First-principles data

[PBEsol] monoclinic Si₂CGe (Pm), +2.4% uniaxial strain along [001], other dimensions held: ⟨d_NN⟩ = 2.065 Å, min. Si–1NN distance = 1.926 Å, maximum first-shell Si–neighbour separation r_max = 2.409 Å